DFT results

## amorphous Ga2O3, Ga atom (with a share of the trapped electrons; neighbours O at 1.85, 1.90 and 1.90 Å; nearest metal Ga at 2.58 Å; 1.67 Å from the defect) at an O vacancy (charge 0; the missing O was bonded to 3 Ga; nearest metals Ga at 1.5 Å, Ga at 1.7 Å, Ga at 2.2 Å, Ga at 3.3 Å and Ga at 3.5 Å)
LAK ΔSCF on r2SCAN geometries results
remark: not checked against measurements; a learned potential made the glass
Ga 2p XPS binding energy shift vs. the mean over Ga atoms in the defect-free film: -0.23 eV

## InGaZnO4 in the amorphous state, Ga atom (with a share of the trapped electrons; neighbours O at 1.88, 1.91 and 1.93 Å; nearest metal Ga at 2.70 Å; 3.1 Å from the defect) at interstitial H (charge -1; as a hydroxyl; nearest metals Zn at 2.6 Å, Zn at 2.7 Å, In at 2.7 Å, Ga at 3.1 Å and Ga at 3.3 Å)
HSE06 ΔSCF on r2SCAN geometries results
remark: not checked against measurements; a learned potential made the glass; metals trap two of the electrons, and in HSE06 such forms are almost never as stable as charge +1; includes a lasting rearrangement of the glass; without the cell's charged background, about 0.2 eV higher per unit of positive charge
Ga 2p XPS binding energy shift vs. the mean over Ga atoms in the defect-free film: -0.80 eV

## amorphous In-Ga oxide (In:Ga = 3:1), Ga atom (neighbours O at 1.86, 1.89 and 1.89 Å; H at 1.53 Å; nearest metal In at 3.00 Å; 1.53 Å from the defect) at an O vacancy holding two H (charge 0; as two H on metals; the missing O was bonded to 1 In and 2 Ga; nearest metals Ga at 1.8 Å, In at 2.2 Å, Ga at 2.5 Å, Ga at 2.9 Å and Ga at 3.5 Å)
LAK ΔSCF on r2SCAN geometries results
remark: not checked against measurements; a learned potential made the glass
Ga 2p XPS binding energy shift vs. the mean over Ga atoms in the defect-free film: -0.73 eV

## GaAs, complex formed by a N atom occupying an As lattice site and a Si atom occupying a Ga lattice site, charge -1, atom: Ga with 1 N at 1.96 Å and 3 As at 2.44 to 2.54 Å, 2.0 Å from the defect
PBEsol ΔSCF on r2SCAN geometries results
remark: such values missed their lab check, which had only other elements; one k-point can split like atoms by about 0.3 eV
Ga 2p core-level shift relative to the perfect crystal: -0.11 eV

## Si, complex formed by substitutional Ga and substitutional Te, charge +1, atom: Ga with 3 Si at 2.36 Å and 1 Te at 2.72 Å, part of the defect
r2SCAN ΔSCF results
remark: such values missed their lab check, which had only other elements; one k-point can split like atoms by about 0.3 eV
Ga 2p core-level shift with respect to Ga_Si in the -1 charge state: 1.24 eV
initial-state contribution to the Ga 2p core-level shift relative to substitutional Ga on the Si site in charge state -1: 1.13 eV
Ga 2p XPS shift due to final-state effects (referenced to gallium substituting for silicon in the -1 charge state): 0.11 eV

## In-Ga-Zn oxide (amorphous, 2:3:1 metal atomic ratio), Ga atom (with a share of the trapped electrons; neighbours O at 1.83, 1.88 and 1.94 Å; nearest metal Ga at 2.48 Å; 1.69 Å from the defect) at an O vacancy (charge 0; the missing O was bonded to 1 In and 2 Ga; nearest metals Ga at 1.4 Å, Ga at 1.7 Å, In at 2.3 Å, Ga at 3.5 Å and Zn at 3.6 Å)
LAK ΔSCF on r2SCAN geometries results
remark: not checked against measurements; a learned potential made the glass
Ga 2p XPS binding energy shift vs. the mean over Ga atoms in the defect-free film: -0.36 eV

## amorphous In-Ga-Zn oxide (In:Ga:Zn = 1:1:2), Ga atom (neighbours O at 1.80, 1.81, 1.86 and 1.94 Å; nearest metal Zn at 3.16 Å; 2.41 Å from the defect) at interstitial H (charge +1; as a hydroxyl; nearest metals Ga at 2.4 Å, Zn at 2.5 Å, Zn at 2.6 Å, Zn at 2.8 Å and Ga at 2.9 Å)
LAK ΔSCF on r2SCAN geometries results
remark: not checked against measurements; a learned potential made the glass; without the cell's charged background, about 0.2 eV higher per unit of positive charge
Ga 2p XPS binding energy shift vs. the mean over Ga atoms in the defect-free film: 0.20 eV

## a-Al2O3/a-InGa3Zn2O8 stack, Ga atom (bonded to 4 O at 1.79 to 2.09 Å and 1 Cl at 2.52 Å; bonded to the added Cl; 0.5 Å into the amorphous InGa3Zn2O8 from the interface) at an O vacancy with added Cl (charge +1; 0.8 Å into the amorphous InGa3Zn2O8 from the interface) in a stack
r2SCAN ΔSCF on HSE06 geometries results
remark: atoms' shifts narrowly missed their lab check; one small model of the interface
XPS binding-energy shift of Ga 2p from the same atom's defect-free value: 0.80 eV

## GaN, complex formed by a F atom occupying a N lattice site and an O atom occupying a N lattice site, charge +1, atom: Ga with 2 N at 2.00 Å, 1 O at 2.11 Å, 1 F at 2.43 Å and 1 Ga at 2.70 Å, 2.1 Å from the defect
HSE06 ΔSCF on r2SCAN geometries results
remark: such values missed their lab check, which had only other elements
Ga 2p core-level shift relative to the perfect crystal: 0.39 eV

## In-Ga-Zn oxide (amorphous, 1:4:1 metal atomic ratio), Ga atom (neighbours O at 1.81, 1.83, 1.83 and 1.87 Å; nearest metal Ga at 2.89 Å), quenched sample no. 1, free of defects
LAK ΔSCF on r2SCAN geometries results
remark: not checked against measurements; a learned potential made the glass
Ga 2p XPS binding energy shift vs. the mean over Ga atoms in the defect-free film: -0.06 eV

## amorphous Ga-Zn oxide (Ga:Zn = 1:1), Ga atom (neighbours O at 1.81, 1.86, 1.89, 2.06 and 2.13 Å; nearest metal Ga at 2.78 Å; 2.4 Å from the defect) at interstitial H (charge +1; as a hydroxyl; nearest metals Ga at 2.4 Å, Ga at 2.4 Å, Ga at 2.9 Å, Ga at 3.1 Å and Ga at 3.7 Å)
HSE06 ΔSCF on r2SCAN geometries results
remark: not checked against measurements; a learned potential made the glass; without the cell's charged background, about 0.2 eV higher per unit of positive charge
Ga 2p XPS binding energy shift vs. the mean over Ga atoms in the defect-free film: 0.14 eV

## amorphous In-Ga-Zn oxide (In:Ga:Zn = 3:1:2), Ga atom (neighbours O at 1.83, 1.85 and 1.86 Å; H at 1.60 Å; nearest metal Ga at 3.10 Å; 1.6 Å from the defect) at an O vacancy holding one H (charge +1; as H on metal; the missing O was bonded to 2 In and 1 Ga; nearest metals Ga at 1.8 Å, In at 2.2 Å, In at 2.4 Å, Ga at 3.4 Å and Zn at 3.5 Å)
HSE06 ΔSCF on r2SCAN geometries results
remark: not checked against measurements; a learned potential made the glass; without the cell's charged background, about 0.2 eV higher per unit of positive charge
Ga 2p XPS binding energy shift vs. the mean over Ga atoms in the defect-free film: 0.49 eV

## amorphous gallium-zinc oxide (5:1 Ga:Zn), Ga atom (with a share of the trapped electrons; neighbours O at 1.87, 1.90 and 1.92 Å; nearest metal Ga at 2.47 Å; 3.35 Å from the defect) at interstitial H (charge -1; as a hydroxyl; nearest metals Ga at 2.4 Å, Ga at 2.4 Å, Zn at 2.9 Å, Ga at 2.9 Å and Ga at 3.3 Å)
HSE06 ΔSCF on r2SCAN geometries results
remark: not checked against measurements; a learned potential made the glass; metals trap two of the electrons, and in HSE06 such forms are almost never as stable as charge +1; without the cell's charged background, about 0.2 eV higher per unit of positive charge
Ga 2p XPS binding energy shift vs. the mean over Ga atoms in the defect-free film: -0.53 eV

## In-Ga-Zn oxide (amorphous, 1:3:2 metal atomic ratio), Ga atom (neighbours O at 1.80, 1.83 and 1.88 Å; H at 1.63 Å; nearest metal Ga at 3.05 Å; 1.63 Å from the defect) at an O vacancy holding two H (charge 0; as two H on metals; the missing O was bonded to 2 Ga and 1 Zn; nearest metals Ga at 1.9 Å, Ga at 2.0 Å, Zn at 2.2 Å, Ga at 3.1 Å and Ga at 3.2 Å)
r2SCAN ΔSCF results
remark: not checked against measurements; a learned potential made the glass
Ga 2p XPS binding energy shift vs. the mean over Ga atoms in the defect-free film: -0.06 eV

## In-Ga-Zn oxide (amorphous, 1:3:6 metal atomic ratio), Ga atom (with a share of the trapped electrons; neighbours O at 1.80, 1.81 and 1.83 Å; nearest metal Zn at 3.08 Å; 2.48 Å from the defect) at an O vacancy (charge 0; the missing O was bonded to 1 Ga and 3 Zn; nearest metals Zn at 1.4 Å, Zn at 1.6 Å, Zn at 2.0 Å, Ga at 2.5 Å and Zn at 2.9 Å)
LAK ΔSCF on r2SCAN geometries results
remark: not checked against measurements; a learned potential made the glass
Ga 2p XPS binding energy shift vs. the mean over Ga atoms in the defect-free film: 0.71 eV

## SiO2 on InGaZnO4 (both amorphous, model 2), Ga atom (bonded to 4 O at 1.82 to 1.87 Å; 2.3 Å from the defect's centre; 3.5 Å into the amorphous InGaZnO4 from the interface) at interstitial H (charge +1; 5.0 Å into the amorphous InGaZnO4 from the interface) in a stack
PBEsol ΔSCF on HSE06 geometries results
remark: atoms' shifts narrowly missed their lab check; one small model of the interface; includes a wider rearrangement of the stack
XPS binding-energy shift of Ga 2p from the same atom's defect-free value: 0.42 eV
initial-state part of the defect-induced Ga 2p BE shift (same atom, with vs. without the defect): 0.40 eV
ΔEB^final(Ga 2p), screening term only, vs. the same atom without the defect: 0.02 eV

## amorphous In-Ga-Zn oxide (In:Ga:Zn = 1:2:1), Ga atom (neighbours O at 1.89, 1.90, 1.91, 1.96 and 2.03 Å; nearest metal Zn at 2.87 Å), defect-free, quenched sample 2
LAK ΔSCF on r2SCAN geometries results
remark: not checked against measurements; a learned potential made the glass
Ga 2p XPS binding energy shift vs. the mean over Ga atoms in the defect-free film: -0.05 eV

## amorphous indium-gallium oxide (1:5 In:Ga), Ga atom (neighbours O at 1.89, 1.92, 2.04 and 2.05 Å; H at 1.62 Å; nearest metal Ga at 3.09 Å; 1.62 Å from the defect) at an O vacancy holding one H (charge +1; as H on metal; the missing O was bonded to 1 In and 2 Ga; nearest metals Ga at 1.8 Å, In at 2.2 Å, Ga at 2.3 Å, Ga at 3.4 Å and Ga at 3.7 Å)
r2SCAN ΔSCF results
remark: not checked against measurements; a learned potential made the glass; without the cell's charged background, about 0.2 eV higher per unit of positive charge
Ga 2p XPS binding energy shift vs. the mean over Ga atoms in the defect-free film: 0.22 eV

## amorphous indium-gallium oxide (1:2 In:Ga), Ga atom (neighbours O at 1.81, 1.83 and 1.88 Å; H at 1.66 Å; nearest metal Ga at 3.04 Å; 1.66 Å from the defect) at an O vacancy holding one H (charge +1; as H on metal; the missing O was bonded to 2 In and 1 Ga; nearest metals Ga at 1.9 Å, In at 2.2 Å, In at 2.4 Å, Ga at 3.0 Å and Ga at 3.4 Å)
r2SCAN ΔSCF results
remark: not checked against measurements; a learned potential made the glass; without the cell's charged background, about 0.2 eV higher per unit of positive charge
Ga 2p XPS binding energy shift vs. the mean over Ga atoms in the defect-free film: 0.39 eV

## GaP, P vacancy, charge +1, atom: Ga with 3 P at 2.38 to 2.44 Å, 2.1 Å from the defect
HSE06 ΔSCF on r2SCAN geometries results
remark: such values missed their lab check, which had only other elements
Ga 2p core-level shift relative to the perfect crystal: 0.12 eV

## amorphous In-Ga-Zn oxide (In:Ga:Zn = 2:2:1), Ga atom (neighbours O at 1.79, 1.87, 1.88 and 2.00 Å; nearest metal Ga at 2.84 Å; 3.25 Å from the defect) at interstitial H (charge +1; as a hydroxyl; nearest metals Ga at 2.3 Å, Zn at 2.5 Å, Zn at 2.9 Å, In at 3.0 Å and In at 3.1 Å)
r2SCAN ΔSCF results
remark: not checked against measurements; a learned potential made the glass; without the cell's charged background, about 0.2 eV higher per unit of positive charge
Ga 2p XPS binding energy shift vs. the mean over Ga atoms in the defect-free film: 0.18 eV

## a-Al2O3/a-In3GaZn2O8 stack, Ga atom (bonded to 4 O at 1.81 to 1.90 Å; 2.5 Å from the defect's centre; 3.3 Å into the amorphous In3GaZn2O8 from the interface) at an O vacancy (charge +2; 2.8 Å into the amorphous In3GaZn2O8 from the interface) in a stack
r2SCAN ΔSCF on HSE06 geometries results
remark: atoms' shifts narrowly missed their lab check; one small model of the interface; includes a wider rearrangement of the stack; atoms move off their sites
Ga 2p BE shift (reference: mean peak position inside the amorphous In3GaZn2O8, defect absent): 0.28 eV

## amorphous gallium-zinc oxide (1:2 Ga:Zn), Ga atom (with a share of the trapped electrons; neighbours O at 1.85, 1.91 and 1.99 Å; nearest metal Ga at 2.42 Å; 1.72 Å from the defect) at an O vacancy (charge 0; the missing O was bonded to 2 Ga and 2 Zn; nearest metals Ga at 1.6 Å, Ga at 1.7 Å, Zn at 2.6 Å, Zn at 2.8 Å and Zn at 3.3 Å)
HSE06 ΔSCF on r2SCAN geometries results
remark: not checked against measurements; a learned potential made the glass; includes a lasting rearrangement of the glass
Ga 2p XPS binding energy shift vs. the mean over Ga atoms in the defect-free film: -0.24 eV

## SiO2 on polar GaN surfaces, Ga atom (bonded to 3 N at 1.87 to 1.89 Å; 1.0 Å into the GaN from the interface at the Ga face (0001) of GaN) in a stack
PBEsol ΔSCF on HSE06 geometries results
remark: atoms' shifts narrowly missed their lab check; one small model of the interface
core-level shift (CLS) of Ga 2p from its mean binding energy at interior sites of the GaN: 0.80 eV
initial-state shift ΔEB of the Ga 2p level relative to its mean in the interior of the GaN: 0.74 eV
final-state part of the Ga 2p CLS (vs. GaN interior mean): 0.06 eV

## amorphous In-Ga-Zn oxide (In:Ga:Zn = 2:1:2), Ga atom (neighbours O at 1.80, 1.81, 1.86 and 1.86 Å; nearest metal Ga at 3.12 Å), defect-free, quenched sample 1
LAK ΔSCF on r2SCAN geometries results
remark: not checked against measurements; a learned potential made the glass
Ga 2p XPS binding energy shift vs. the mean over Ga atoms in the defect-free film: -0.29 eV

## amorphous indium-gallium oxide (2:1 In:Ga), Ga atom (neighbours O at 1.83, 1.87 and 1.88 Å; H at 1.54 Å; nearest metal In at 3.22 Å; 1.54 Å from the defect) at interstitial H (charge -1; as H on metal; nearest metals Ga at 1.5 Å, Ga at 2.6 Å, Ga at 2.9 Å, In at 2.9 Å and In at 3.3 Å)
LAK ΔSCF on r2SCAN geometries results
remark: not checked against measurements; a learned potential made the glass; usually not the lowest form at this charge; includes a lasting rearrangement of the glass; without the cell's charged background, about 0.2 eV higher per unit of positive charge
Ga 2p XPS binding energy shift vs. the mean over Ga atoms in the defect-free film: -0.68 eV

## commensurately strained Al0.25Ga0.75N on (0001) GaN, Ga atom (bonded to 3 N at 1.96 to 2.00 Å; 1.9 Å from the defect's centre; 1.6 Å into the GaN from the interface at the N face (000-1) of GaN) at an N vacancy (charge 0; spin moment 1 μB; 0.9 Å into the GaN from the interface at the N face (000-1) of GaN) in a stack
r2SCAN ΔSCF on HSE06 geometries results
remark: atoms' shifts narrowly missed their lab check; one small model of the interface; the alloy is an ordered stand-in; the mean of any spin-split line
ΔEB(Ga 2p) with respect to the mean EB inside the GaN without the defect: -0.30 eV

## In-Ga-Zn oxide (amorphous, 2:1:1 metal atomic ratio), Ga atom (with a share of the trapped electrons; neighbours O at 1.89, 1.90 and 1.96 Å; nearest metal In at 2.87 Å; 1.43 Å from the defect) at an O vacancy (charge 0; the missing O was bonded to 1 In, 1 Ga and 1 Zn; nearest metals Ga at 1.4 Å, In at 1.8 Å, Zn at 2.0 Å, In at 3.6 Å and In at 3.8 Å)
LAK ΔSCF on r2SCAN geometries results
remark: not checked against measurements; a learned potential made the glass
Ga 2p XPS binding energy shift vs. the mean over Ga atoms in the defect-free film: -0.55 eV

## amorphous In-Ga-Zn oxide (In:Ga:Zn = 3:1:1), Ga atom (neighbours O at 1.79, 1.82, 1.83 and 1.90 Å; nearest metal Zn at 3.16 Å), defect-free, quenched sample 4
LAK ΔSCF on r2SCAN geometries results
remark: not checked against measurements; a learned potential made the glass
Ga 2p XPS binding energy shift vs. the mean over Ga atoms in the defect-free film: -0.20 eV

## amorphous Ga-Zn oxide (Ga:Zn = 2:1), Ga atom (with a share of the trapped electrons; neighbours O at 1.86, 1.91, 2.05 and 2.08 Å; nearest metal Zn at 2.35 Å; 1.82 Å from the defect) at an O vacancy (charge 0; the missing O was bonded to 1 Ga and 2 Zn; nearest metals Zn at 1.3 Å, Ga at 1.8 Å, Zn at 2.8 Å, Ga at 3.0 Å and Zn at 3.1 Å)
LAK ΔSCF on r2SCAN geometries results
remark: not checked against measurements; a learned potential made the glass; includes a lasting rearrangement of the glass
Ga 2p XPS binding energy shift vs. the mean over Ga atoms in the defect-free film: -1.38 eV

## amorphous In-Ga-Zn oxide (In:Ga:Zn = 4:2:3), nearest metal to an H on metal at an O vacancy holding one H (charge +1)
r2SCAN ΔSCF results
remark: not checked against measurements; a learned potential made the glass; without the cell's charged background, about 0.2 eV higher per unit of positive charge; some sites include a lasting rearrangement of the glass
average Ga 2p binding energy shift for 7 sites occupied by Ga, with respect to the Ga average in the defect-free film: 0.30 eV
Ga 2p XPS binding-energy shift from the element's average in the defect-free film (lowest of 7 sites occupied by Ga): 0.17 eV
Ga 2p core-level binding energy shift relative to the Ga average in the defect-free film (maximum over 7 sites where the atom is Ga): 0.54 eV
average Zn 2p binding energy shift for 4 sites occupied by Zn, with respect to the Zn average in the defect-free film: 0.39 eV
Zn 2p XPS binding-energy shift from the element's average in the defect-free film (lowest of 4 sites occupied by Zn): 0.29 eV
Zn 2p core-level binding energy shift relative to the Zn average in the defect-free film (maximum over 4 sites where the atom is Zn): 0.48 eV